Formula & Symmetry & System & Functional & Work function [eV] \\
\hline
(100) Pt$_{2}$Ni$_{5}$ surface & C2/m & 7.9 Å film & r²SCAN & 4.83 \\
Ru5Ir4 & I4/mmm & (100) surface, 16.1 Å film & GGA-PBEsol & 4.65 \\
BaYb$_{2}$NiO$_{5}$ & - & (100) surface slab, about 7 Å thick, with Mn for the outermost Ni & r²SCAN & 2.45 \\
(001) scheelite-type TmVO$_{4}$ surface & - & 5.5 Å film & GGA-PBEsol & 6.78 \\